Calculated properties

According to G0W0@ωB97X-D3(BJ)//ωB97X-D3(BJ), gaseous WO2(OH) (name: hydroxodioxotungsten) (remark: not checked against measurements) has an electron binding energy of occupied level 1, numbered downward from the highest with degenerate levels taken together of 9.7 eV, an electron binding energy of occupied level 2, numbered downward from the highest with degenerate levels taken together of 11.5 eV, an electron binding energy of occupied level 3, numbered downward from the highest with degenerate levels taken together of 12.2 eV, an electron binding energy of occupied level 4, numbered downward from the highest with degenerate levels taken together of 12.5 eV, an electron binding energy of occupied level 5, numbered downward from the highest with degenerate levels taken together of 13.2 eV and an electron binding energy of occupied level 6, numbered downward from the highest with degenerate levels taken together of 13.6 eV. According to G0W0@ωB97X-D3(BJ)//ωB97X-D3(BJ), gaseous Li(OH) (name: hydroxolithium) has an electron binding energy of occupied level 1, numbered downward from the highest with degenerate levels taken together of 9.1 eV.